derived from strained cells' stresses (r2SCAN+rVV10) run on TlScTe2 in R-3m, temperature: 600, bands: hse06, carriers: electrons, doping: 19 finished: compressional wave speed cL = 3.2 km/s